formula, symmetry, functional, result
CaMg2Sb2, P-3m1, r2SCAN+rVV10, heavier-carrier mean m* 0.33 mₑ
ZnSiSb2, I-42d, r2SCAN+rVV10, heavier-carrier mean m* 0.27 mₑ
tetragonal TlSe, -, r²SCAN, heavier-carrier mean m* 0.52 mₑ
LiCaSb, Pnma, r²SCAN, heavier-carrier mean m* 0.51 mₑ
Mg3P2, P-3m1, r²SCAN, heavier-carrier mean m* 0.43 mₑ
Ag3HgAsO4, P1, r²SCAN, heavier-carrier mean m* 1.46 mₑ
ICl, P2_1/c, r2SCAN+rVV10, heavier-carrier mean m* 3.14 mₑ; heavier-to-lighter carrier mean effective mass ratio 1.62
leiteite (ZnAs2O4), -, r²SCAN, heavier-carrier mean m* 3.63 mₑ; heavier-to-lighter carrier mean effective mass ratio 3.38
KZnP, P6_3/mmc, r²SCAN, heavier-carrier mean m* 0.45 mₑ
TlNbO3, Pm-3m, r²SCAN, heavier-carrier mean m* 0.51 mₑ
CuZnSn3P5, C2, r2SCAN+rVV10, heavier-carrier mean m* 0.32 mₑ
CsGeAs3O6, R3, r²SCAN, heavier-carrier mean m* 1.80 mₑ; heavier-to-lighter carrier mean effective mass ratio 1.13
Tl2HfSe3, P2_1/m, r2SCAN+rVV10, heavier-carrier mean m* 0.78 mₑ
Ba3In2As4, C2/c, r2SCAN+rVV10, heavier-carrier mean m* 0.46 mₑ
CdP4, P2_1/c, r²SCAN, heavier-carrier mean m* 0.55 mₑ
ZnGeSbP, Pna2_1, r2SCAN+rVV10, heavier-carrier mean m* 0.54 mₑ
CdZr(BO3)2, R-3, r²SCAN, heavier-carrier mean m* 1.32 mₑ; heavier-to-lighter carrier mean effective mass ratio 1.52
ZnBe2I4Br2, P4_2/m, r2SCAN+rVV10, heavier-carrier mean m* 2.33 mₑ; heavier-to-lighter carrier mean effective mass ratio 2.62
Föppl-structure Li2O2, -, r²SCAN, heavier-carrier mean m* 3.78 mₑ; heavier-to-lighter carrier mean effective mass ratio 4.00
BaCdAs2O7, P-1, r²SCAN, heavier-carrier mean m* 2.74 mₑ; heavier-to-lighter carrier mean effective mass ratio 6.52
Ag2MgSe2, P-3m1, r²SCAN, heavier-carrier mean m* 0.56 mₑ
LiAsTe2, R-3m, r²SCAN, heavier-carrier mean m* 0.34 mₑ
ZnZr(BO3)2, R-3, r²SCAN, heavier-carrier mean m* 4.98 mₑ; heavier-to-lighter carrier mean effective mass ratio 3.58
Na2SrSbH, P4/mbm, r2SCAN+rVV10, heavier-carrier mean m* 0.43 mₑ; contrast between electron and hole directions 10.0